DFT results

Within r2SCAN on HSE06 geometries, fluorine incorporated on the oxygen sublattice next to nitrogen incorporated on the oxygen sublattice in theta-Al2O3 (space group C2/m) (charge -1, spin 1/2, on the O site with 3 Al at a mean 1.83 Å and the O site with 4 Al at a mean 1.93 Å, about C1 symmetry, nucleus: O with 3 Al at 1.77 to 1.79 Å, 1.77 Å from the atom with the most spin) (remark: this charge is never the stable one) is found to have a quadrupole coupling eQVzz/h of ¹⁷O of 2.74 MHz and a net spin on the atom (in its Voronoi cell) of 0.086 electrons.
Germanium incorporated on the yttrium sublattice next to the oxygen self-interstitial in cubic Y2O3 (charge +2, spin 1/2, on the Y site with 6 O at a mean 2.28 Å, about C1 symmetry, nucleus: O with 4 Y at 2.23 to 2.34 Å, 2.73 Å from the atom with the most spin) was studied in r2SCAN on HSE06 geometries, where its quadrupole coupling eQVzz/h of ¹⁷O equals 1.00 MHz and its net spin on the atom (in its Voronoi cell) equals 0.079 electrons.
Ti on Hf's site next to a vacancy of O in HfO2 (space group Pca21) (charge -2, spin 1, on the O site with 4 Hf at a mean 2.18 Å, about C1 symmetry, nucleus: O with 2 Hf at 2.04 Å and 1 Ti at 2.19 Å, 2.19 Å from the atom with the most spin) was studied in PBEsol on HSE06 geometries (remark: the electron may be partly the host's own; the sign means little, as η is near 1), where its quadrupole coupling eQVzz/h of ¹⁷O equals -1.18 MHz.
Fluorine incorporated on the oxygen sublattice next to gallium incorporated on the magnesium sublattice in rock-salt MgO (charge +1, spin 1/2, about C4v symmetry, nucleus: O with 6 Mg at 2.07 to 2.11 Å, 4.66 Å from the atom with the most spin, mean of 4 alike) was studied in r2SCAN on HSE06 geometries (remark: this charge is never the stable one), where its quadrupole coupling eQVzz/h of ¹⁷O equals 0.12 MHz and its net spin on the atom (in its Voronoi cell) equals 0.003 electrons.
Hafnium incorporated on the zirconium sublattice next to the oxygen self-interstitial in m-ZrO2 (charge +1, spin 1/2, about C1 symmetry, nucleus: O with 1 O at 1.37 Å, 2 Zr at 2.19 to 2.58 Å and 1 Hf at 2.81 Å, part of the defect and with the most spin) was studied in DD-PBE0 on HSE06 geometries (remark: this charge is never the stable one; the sign means little, as η is near 1), where its quadrupole coupling eQVzz/h of ¹⁷O equals 14.3 MHz.
Platinum incorporated on the gallium sublattice in monoclinic Ga2O3 (charge 0, spin 1/2, on the Ga site with 6 O at a mean 2.00 Å, about C1 symmetry, nucleus: O with 3 Ga at 1.89 to 2.11 Å and 1 Pt at 2.06 Å, 2.06 Å from the atom with the most spin) was studied in r2SCAN on HSE06 geometries, where its quadrupole coupling eQVzz/h of ¹⁷O equals -3.28 MHz and its net spin on the atom (in its Voronoi cell) equals 0.013 electrons.
Nitrogen incorporated on the oxygen sublattice next to silicon incorporated on the germanium sublattice in tetragonal GeO2 (charge 0, spin 1/2, about C2v symmetry, nucleus: O with 3 Ge at 1.87 to 1.90 Å, 2.88 Å from the atom with the most spin, mean of 2 alike) was studied in r2SCAN on HSE06 geometries, where its quadrupole coupling eQVzz/h of ¹⁷O equals 7.62 MHz and its net spin on the atom (in its Voronoi cell) equals -0.004 electrons.
Within r2SCAN on HSE06 geometries, germanium incorporated on the lanthanum sublattice next to germanium incorporated on the lanthanum sublattice in A-type La2O3 (charge +1, spin 1/2, about C1 symmetry, nucleus: O with 1 Ge at 1.79 Å and 2 La at 2.44 to 2.45 Å, 2.74 Å from the atom with the most spin) (remark: this charge is never the stable one) is found to have a quadrupole coupling eQVzz/h of ¹⁷O of -4.31 MHz and a net spin on the atom (in its Voronoi cell) of 0.056 electrons.
Within r2SCAN on HSE06 geometries, ruthenium incorporated on the titanium sublattice in rutile TiO2 (charge +2, spin 1, about C2 symmetry, nucleus: O with 1 Ru at 1.93 Å and 2 Ti at 1.98 to 2.03 Å, 1.93 Å from the atom with the most spin, mean of 2 alike) is found to have a quadrupole coupling eQVzz/h of ¹⁷O of -3.60 MHz and a net spin on the atom (in its Voronoi cell) of 0.153 electrons.
Tungsten incorporated on the hafnium sublattice next to the oxygen vacancy in ordered Hf0.5Zr0.5O2 (space group Pc) (polar orthorhombic phase, Hf and Zr in alternate (001) planes, charge +1, spin 1/2, on the O site with 2 Hf and 2 Zr at a mean 2.19 Å, about C1 symmetry, nucleus: O with 1 W at 2.14 Å, 2 Zr at 2.16 to 2.23 Å, 1 Hf at 2.17 Å and 1 O at 2.45 Å, 2.14 Å from the atom with the most spin) was studied in r2SCAN on HSE06 geometries, where its quadrupole coupling eQVzz/h of ¹⁷O equals -3.21 MHz and its net spin on the atom (in its Voronoi cell) equals 0.036 electrons.
Within r2SCAN on HSE06 geometries, phosphorus incorporated on the silicon sublattice next to phosphorus incorporated on the silicon sublattice in zircon-type HfSiO4 (charge +1, spin 1/2, about C1 symmetry, nucleus: O with 1 P at 1.68 Å and 2 Hf at 2.11 to 2.19 Å, 1.68 Å from the atom with the most spin) (remark: this charge is never the stable one) is found to have a quadrupole coupling eQVzz/h of ¹⁷O of -4.11 MHz and a net spin on the atom (in its Voronoi cell) of 0.169 electrons.
Silver incorporated on the zinc sublattice next to the zinc vacancy in wurtzite ZnO (space group P6_3mc) (charge +1, spin 1, about C1 symmetry, nucleus: O with 3 Zn at 1.97 to 1.99 Å and 1 Ag at 2.25 Å, 6.25 Å from the atom with the most spin) was studied in r2SCAN on HSE06 geometries (remark: the ground state is unsure), where its quadrupole coupling eQVzz/h of ¹⁷O equals -3.10 MHz and its net spin on the atom (in its Voronoi cell) equals 0.015 electrons.
Within DD-PBE0 on HSE06 geometries, F on O's site next to a vacancy of Zr in ZrSiO4 (space group I41/amd) (charge 0, spin 1/2, about C1 symmetry, nucleus: O with 1 Si at 1.63 Å and 2 Zr at 2.13 to 2.29 Å, 2.84 Å from the atom with the most spin) (remark: this charge is never the stable one; the sign means little, as η is near 1) is found to have a quadrupole coupling eQVzz/h of ¹⁷O of 2.94 MHz.
Aluminum incorporated on the tin sublattice next to gallium incorporated on the tin sublattice in cassiterite (SnO2) (charge -1, spin 1/2, about Cs symmetry, nucleus: O with 1 Al at 2.09 Å, 1 Sn at 2.19 Å and 1 Ga at 2.23 Å, with the most spin) was studied in r2SCAN on HSE06 geometries, where its quadrupole coupling eQVzz/h of ¹⁷O equals -11.7 MHz and its net spin on the atom (in its Voronoi cell) equals 0.819 electrons.
Nitrogen incorporated on the oxygen sublattice next to sodium at an interstitial site in alpha-quartz SiO2 (charge -1, spin 1/2, about C1 symmetry, nucleus: O with 2 Si at 1.59 to 1.66 Å, 1.66 Å from the atom with the most spin) was studied in r2SCAN on HSE06 geometries (remark: this charge is never the stable one), where its quadrupole coupling eQVzz/h of ¹⁷O equals -5.13 MHz and its net spin on the atom (in its Voronoi cell) equals 0.014 electrons.